Computed values

Zn4Au4Sr5BaAs8 (space group C2/m) by DFT (PBEsol) → energy of mixing ΔE_mix (reference states: Ba3Au2Zn2As4 and Sr3Au2Zn2As4, both in space group P-3m1) 2.923 meV atom⁻¹